Calculated properties

* wolframite-type MnMoO₄: r2SCAN+U net moment 0.0 μB per atom
* LaSc3Te6 [P21/m]: HSE06 net moment 0.0 μB per atom
* rhombohedral Sc₂CSe [R3̄m]: HSE06 net moment 0.0 μB per atom
* orthorhombic Y₂Ti₃O₉ [Pmc2₁]: r2SCAN net moment 0.0 μB per atom